Within PET-OMat-S (machine-learned potential), NbInS4 [R-3m] (under an applied pressure of 20 GPa) is found to have an average volume per atom of 16 Å³/atom. Within GGA-PBE, Ca4SnPbO8 [P2/m] (-2% biaxial strain in the (100) plane) is found to have a strain energy of 8.620 meV per atom and an average in-plane stress (tensile positive) of -4.860 GPa.